{"formula": "Hf2ON2", "sg": "P1", "xc": "r²SCAN", "electrons per atom (filled shells, Hf 5d)": 1.9, "band centre from the valence band top (filled shells, Hf 5d) [eV]": -3.28, "electrons per atom (filled shells, O 2p)": 5.0, "band centre from the valence band top (filled shells, O 2p) [eV]": -4.02, "electrons per atom (filled shells, N 2p)": 4.2, "band centre from the valence band top (filled shells, N 2p) [eV]": -2.13}
{"formula": "TlBa2ReN4", "sg": "P21/m", "xc": "r2SCAN + spin-orbit coupling", "valence spin splitting [meV]": 0.00, "valence spin splitting coefficient α [eV Å]": 0.00, "conduction spin splitting [meV]": 0.00, "conduction spin splitting coefficient α [eV Å]": 0.00}